Simulation summary

## clean Co(0001), ordered monolayer of the amine C18H39N (R-NH2 → RNH2*, R = octadecyl), 4.76 molecules per nm², 1 per cell
rev-vdW-DF2 results
remark: not checked against measurements; uncertain by about 0.2 μB
ΔM_spin of the FM slab upon adsorption: -0.3 μB per molecule